Simulation summary

Ba2CaO3 (P-3m1, #164) was studied in r²SCAN + SOC, where its spin-splitting energy ΔE (VB) equals 0.00 meV, its valence-band spin-splitting coefficient α equals 0.00 eV Å, its spin-orbit-induced spin splitting in the conduction band equals 0.00 meV and its linear spin-splitting coefficient of the conduction band equals 0.00 eV Å.
ZnTa2O6 (P321, #150) was studied in r²SCAN + SOC, where its spin-splitting energy ΔE (VB) equals 15 meV and its spin-orbit-induced spin splitting in the conduction band equals 13 meV.
BaTaSbS6 (P312, #149) was studied in r²SCAN + SOC, where its spin-splitting energy ΔE (VB) equals 46 meV, its valence-band spin-splitting coefficient α equals 0.31 eV Å, its spin-orbit-induced spin splitting in the conduction band equals 0.00 meV and its linear spin-splitting coefficient of the conduction band equals 0.06 eV Å.
Within r²SCAN + SOC, YAg2AsSe4 (P2/m, #10) is found to have a spin-splitting energy ΔE (VB) of 0.00 meV, a valence-band spin-splitting coefficient α of 0.00 eV Å, a spin-orbit-induced spin splitting in the conduction band of 0.00 meV and a linear spin-splitting coefficient of the conduction band of 0.00 eV Å.